Within r²SCAN+rVV10, a free-standing (011) film of 8 cation layers cut from polar orthorhombic (Pca21) HfO2 (polar axis c, with 1 × (F⁻ added on the positive face and O replaced by F on the negative face) per 37 Å² cell) (remark: not checked against measurements) is found to have a cation layer 7 effective coordination number (layers numbered from the +P face) of 6.8 and a cation layer 8 effective coordination number (layers numbered from the +P face) of 5.3.
Within DD-PBE0, an O vacancy holding two H in amorphous In-Ga-Zn oxide (In:Ga:Zn = 4:2:3) (mean over sites) (remark: a learned potential made the glass; not checked against measurements; in r2SCAN it would probably ionise first at some sites) is found to have a minimum one-step diffusion barrier for H hopping between metal neighbors in the 0 charge state of 0.67 eV.
Within r²SCAN+rVV10, the reaction [C5H7O2]* + Mo(C6H6)2 → [C5H7O2]Mo(C6H6)* + C6H6 at a full inhibitor layer of acetylacetone (enol) (bound by Hacac → C5H7O2* + ½ H2; 3.4 per nm²) on clean TiN(100) surface (1.78 nm² cell) (remark: not checked against measurements; a structure isn't fully relaxed) is found to have a ΔEr for forming the adsorbed products from the non-interacting reactants of 0.90 eV and a ΔE_rxn (separated reactants → separated products) of 1.26 eV.
Within harmonic transition-state theory on RPBE//rev-vdW-DF2, the reaction MoH2Cp2* + H* → MoH2(Cp)* + CpH* on Mo(110) (remark: the saddle is only one stage's, and another may be higher; DFT didn't follow the whole path) is found to have a log10 of the reverse rate constant in s⁻¹ at 300 °C, per site at unit coverages of -0.1.
Au on Si's site next to interstitial O in diamond cubic Si in Fd-3m (charge 0, spin 1/2, about Cs symmetry, nucleus: Si with 1 O at 1.62 Å, 2 Si at 2.33 Å and 1 Au at 2.42 Å, 3.99 Å from the atom with the most spin) was studied in HSE06, where its N↑ − N↓ in the atom's Voronoi cell equals 0.011 electrons, its l = 0 projected spin population in the atom's PAW sphere equals -0.001 electrons, its l = 1 component of the spin population in the atom's PAW sphere equals -0.001 electrons and its d-orbital spin population in the atom's PAW sphere equals 0.003 electrons.
the reaction CoCl2Br(g) → CoClBr(g) + Cl(g) was studied in B2GP-PLYP-D3(BJ)//ωB97X-D3(BJ) (remark: not checked against measurements), where its BDE at 0 K equals 1.72 eV.
Ni(EtCp) adsorbed on Ni(111) was studied in r²SCAN+rVV10//rev-vdW-DF2 (remark: the same calculation in rev-vdW-DF2 missed its lab check), where its formation energy, ΔE_form, using solid Ni, CH4 gas and H2 gas as references equals 6.93 eV.
Sn-doped m-HfO2 (P21/c), 3.12 cat% Sn (stress-free, one quasi-random Hf31SnO64 cell) was studied in LDA (remark: not checked against measurements), where its smallest of the three pseudocubic lattice parameters equals 5.049 Å, its pseudocubic lattice parameter bpc, with apc ≤ bpc ≤ cpc equals 5.140 Å and its longest pseudocubic axis equals 5.218 Å.
Within r²SCAN+rVV10, wurtzite AlN with In on 8.33% of the cation sites ((0001) film at +3% biaxial strain, one quasi-random Al44In4N48 cell, lowest unconstrained path found for polarization reversal in 48 formula units) is found to have a cell volume per cation at the saddle point of 22.56 Å^3, a saddle-point c/a ratio of 1.542 and a calculated Eg (at the transition state) of 3.30 eV.
Chlorine incorporated on the oxygen sublattice adjacent to the oxygen vacancy in monoclinic zirconia in P21/c (in its lowest form at each charge) was studied in r2SCAN (remark: not checked against measurements), where its lowest of the three principal elastic dipole components, charge +1, Fermi level pinned to the VBM (positive = lattice dilation) equals 1.5 eV, its median eigenvalue of Pij for q = +1 and EF = Ev (positive = lattice expansion) equals 14.8 eV and its maximum eigenvalue of the elastic dipole tensor Pij for q = +1 and EF = E_VBM (positive = expansive) equals 18.2 eV.
Within r²SCAN+rVV10, Au lattice-matched in-plane to an Ir(100) substrate (1 monolayer) is found to have an electronic work function (EWF) of 5.32 eV, a shortest adlayer–Ir(substrate) interatomic distance, first adlayer of 2.87 Å, a Bader atomic charge averaged over the first layer of -0.08 e, a layer-resolved Hirshfeld spin moment per atom of the top layer, absolute value of 0.00 μ_B and a d-band center of the topmost atomic layer (EF = 0) of -3.79 eV.
an isolated pair of neutral N and W atoms (lowest electronic state found, head-on collision, by centre-of-mass energy) was studied in scalar-relativistic CCSD(T) (remark: not checked against measurements), where its distance of closest approach r0 at E = 1000 eV equals 0.4589 Å and its distance of closest approach r0 at E = 3000 eV equals 0.3095 Å.
Within PBEsol, ZrO2:Ga,Ta (6.25 and 6.25 cat%, respectively) in the monoclinic P21/c phase (stress-free, one quasi-random Zr28Ga2Ta2O64 cell) (remark: not checked against measurements) is found to have a smallest of the three pseudocubic lattice parameters of 5.105 Å, a pseudocubic lattice parameter bpc, with apc ≤ bpc ≤ cpc of 5.168 Å and a longest pseudocubic axis of 5.299 Å.
Within a collision-limit estimate on r²SCAN-D4//PBE0-D3(BJ) with Lindemann falloff, the gas-phase reaction PtI2 → PtI + I (remark: not checked against measurements; spin-orbit coupling is treated only roughly; the program warned about an electronic state) is found to have a log₁₀ kub (s⁻¹), upper bound at T = 300 °C and p(N2) = 100 Pa of -13.6.
Within r²SCAN+rVV10, a free-standing (001) slab of polar orthorhombic (Pca21) Hf0.5Zr0.5O2 with 6 cation layers (polar axis c, Hf and Zr in alternate planes, 1×2 cell, with 1 × (O²⁻ added on the positive face and O²⁻ taken off on the negative face) per 53 Å² cell) (remark: not checked against measurements; it may have no barrier to the lower form; only metastable) is found to have an average bond length in cation layer 1 from the positive polar surface of 2.039 Å, an average bond length in cation layer 2 from the positive polar surface of 2.135 Å, an average bond length in cation layer 3 from the positive polar surface of 2.148 Å, an average bond length in cation layer 4 from the positive polar surface of 2.137 Å, an average bond length in cation layer 5 from the positive polar surface of 2.137 Å and an average bond length in cation layer 6 from the positive polar surface of 2.047 Å.
Within r²SCAN-D4//ωB97X-D3(BJ), vapor-phase SiH4 addition to VOCl3 producing VH(SiH3O)Cl3 (remark: not checked against measurements) is found to have a 298 K reaction enthalpy of 19.8 kJ/mol.
the elementary step cyclo[CH2CH2CH2CHCH]_ads → cyclo[CH2CH2CHCHCH]_ads + H_ads at the Si-terminated NbSi2(10-12) surface was studied in harmonic transition-state theory on r²SCAN+rVV10//rev-vdW-DF2 (remark: the same calculation in rev-vdW-DF2 missed its lab check on barriers; the barrier may be too low, as DFT didn't follow the whole path), where its log10 k_fwd (s⁻¹) at 200 °C equals 5.7, its log10 k_fwd (s⁻¹) at 300 °C equals 7.0, its log10 k_fwd (s⁻¹) at 400 °C equals 7.9, its log10 of the reverse rate constant in s⁻¹ at 300 °C, per site at unit coverages equals 5.3 and its log10 of the reactive sticking coefficient at 300 °C equals -0.4.
Within HISS, V_O defect in the interface region of a-HfO2 on a-InGaZn4O7 (1.0 Å into the amorphous HfO2 from interface 1, total charge +1, reaction: H in the O vacancy → the vacancy + H on a nearby anion) (remark: one path at one site in one model; not checked against measurements) is found to have an activation energy of the forward reaction of 1.51 eV, a reverse barrier of 0.09 eV and a reaction energy ΔEr (EFS − EIS) of 1.41 eV.
Within r²SCAN ΔSCF, a Ga atom (neighbours O at 1.75, 1.83, 1.84 and 2.17 Å; nearest metal Ga at 2.77 Å; 2.64 Å from the defect) at an O vacancy (charge +2; the missing O was bonded to 3 Ga; nearest metals Ga at 2.5 Å, Ga at 2.6 Å, Ga at 2.8 Å, Zn at 3.5 Å and Ga at 3.6 Å) in a-In–Ga–Zn–O with cation ratio In:Ga:Zn = 1:2:1 (remark: not checked against measurements; a learned potential made the glass; includes a lasting rearrangement of the glass; without the cell's charged background, about 0.2 eV higher per unit of positive charge) is found to have a Ga 2p binding energy relative to the average for gallium in the defect-free film of 0.44 eV.
Y-doped wurtzite AlN with Y on 33.3% of cation sites ((0001) film at -3% biaxial strain, one quasi-random Al32Y16N48 cell) was studied in LDA (remark: not checked against measurements), where its clamped static relative permittivity perpendicular to the c axis equals 10.93 and its c-axis static dielectric constant, strain-clamped equals 12.62.
Al(C2H5)2I(ads) → Al(C2H5)I(ads) + C2H5(ads) on Al-terminated theta-CuAl2(001) was studied in rev-vdW-DF2, where its Al-C separation at the saddle point for the dissociating bond equals 2.63 Å, its rigid-slab imaginary frequency at the first-order saddle point, given as a positive number equals 81 cm-1, its transition-state net Bader charge of the adsorbate equals -0.55 e and its ΔE_ZPE‡ for the forward reaction equals -0.01 eV.
perovskite SrTiO3 with 1 N for O and 1 F for O in 8 formula units (lowest arrangement found, stress-free, space group P1, pseudocubic axes a ≤ b ≤ c) was studied in LDA (remark: not checked against measurements; functionals disagree on how polar it is; the cell is polar, so this may be a frozen ferroelectric's response; its symmetry isn't settled; omits the quantum motion that keeps real SrTiO3 non-polar; includes local shifts around the defects), where its P_ion (formal charges) equals 4.9 μC/cm2.
A C atom (in C2H8NSi; bonded to 3 H and N; one of 2 alike) of the adsorbed product of the step O-SiH(NMe2)2* → O-SiH2(NMe2)* + MeN=CH2 (earlier: SiH(NMe2)3 binds at O-H and loses NMe2 as HNMe2) on amorphous SiO2 surface at a coverage of 4.1 OH per nm² (coverage 0.69 per nm²) was studied in PBEsol ΔSCF on r²SCAN+rVV10 geometries (remark: its lab check passed, but had no case like this; one small patch, and a learned potential made the glass; the surface is metastable, as it has a lower form; the product may have lower forms), where its binding energy Eb of the carbon 1s level with respect to the vacuum level of the surface without adsorbates (calibrated to one measured line) equals 291.33 eV.
Within HSE06, silicon incorporated on the gallium sublattice adjacent to the gallium vacancy in wurtzite gallium nitride (charge 0, spin 1, about C1 symmetry, nucleus: Ga with 4 N at 1.92 to 1.95 Å, 1.92 Å from the atom with the most spin) (remark: the ground state is unsure; the isotropic part lacks core polarization) is found to have a Fermi contact term for ⁶⁹Ga of -51.6 MHz and a b(⁶⁹Ga) (axial hf term, A∥ = a + 2b) of 0.47 MHz.
Within HSE06-D3(BJ)//r²SCAN+rVV10, the reaction H2 → H* + H* on amorphous WO3 with 4.1 OH per nm² (a model of tungsten's native oxide) (1.46 nm² cell) (remark: r2SCAN+rVV10 missed its lab check on barriers; one patch of a glass that a learned potential made) is found to have an activation barrier from the adsorbed state of 1.75 eV and a transition-state energy referenced to the reactants at infinite separation of 1.62 eV.
Within PBE0-D3(BJ)//ωB97X-D3(BJ), gaseous ZrF4(thf) (name: tetrafluoro(tetrahydrofuran)zirconium) (remark: not checked against measurements; the ion is at best metastable) is found to have a VDE of the anion of 1.07 eV.
the reaction AlH3(N(CH3)3)* → AlH2(N(CH3)3)* + H* on Al/Sc-terminated Al3Sc(111) precovered with 6.9 Cl per nm² (1.16 nm² cell) was studied in r²SCAN+rVV10//rev-vdW-DF2 (remark: the same calculation in rev-vdW-DF2 missed its lab check on clean surfaces' barriers; an adsorbed state may be short-lived; it may split as it lands), where its activation barrier relative to the adsorbed reactant equals 0.29 eV.
a neutral Be atom interacting with a neutral Na atom in vacuum (lowest electronic state found, head-on collision, by centre-of-mass energy) was studied in scalar-relativistic r²SCAN (remark: not checked against measurements), where its distance of closest approach r0 at E = 1 eV equals 1.975 Å, its distance of closest approach r0 at E = 3 eV equals 1.627 Å, its distance of closest approach r0 at E = 10 eV equals 1.143 Å, its distance of closest approach r0 at E = 30 eV equals 0.829 Å, its distance of closest approach r0 at E = 100 eV equals 0.584 Å and its distance of closest approach r0 at E = 300 eV equals 0.3882 Å.
Zn impurity in RuAl (ruthenium aluminide) in Pm-3m (rich limits set by the pure elements or spontaneous vacancies, ignoring other compounds) was studied in RPBE on r²SCAN geometries (remark: the same calculation in r2SCAN missed its lab check; this route is in doubt), where its equilibrium Ea for Ru-vacancy-assisted diffusion from the ground-state site, Ru-rich equals 3.69 eV, its equilibrium activation energy for diffusion by the Al vacancy mechanism, relative to its most stable site (Ru-rich limit) equals 5.08 eV, its equilibrium activation energy for diffusion by the Ru vacancy mechanism, relative to its most stable site (Al-rich limit) equals 2.36 eV and its equilibrium Ea for Al-vacancy-assisted diffusion from the ground-state site, Al-rich equals 8.83 eV.
Within PBE0-D3(BJ)//ωB97X-D3(BJ), the gas-phase ion-pair formation e⁻ + Si(OEt)3 → Si(OEt)2⁻ + OEt⁺ (rearranged) + e⁻ (remark: not checked against measurements) is found to have a thermochemical threshold Eth(0 K) of 9.24 eV.
gaseous InMe(SH)⁺ (singlet, cation of: methyl(sulfanyl)indium) was studied in ωB97X-D3(BJ), where its E_ZPE equals 1.234 eV, its min. harmonic vib. freq. equals 54 cm-1 and its ω_max (harmonic) equals 3196 cm-1.
Within HSE06+rVV10 on r²SCAN+rVV10 geometries, single Sn atom on freestanding monolayer 1H-WSe2 with one W and three adjacent Se atoms removed from the upper face (remark: the same calculation in r2SCAN+rVV10 missed its lab check) is found to have an E_sheet + E_free atom − E_sheet+atom at the most stable site of 3.47 eV, a transition-state energy for penetration relative to the free atom of -2.87 eV, a lowest-energy-site energy with respect to an adatom on the pristine monolayer of -2.48 eV and a transition-state energy for passing through the sheet, relative to an adatom on the pristine sheet of -1.89 eV.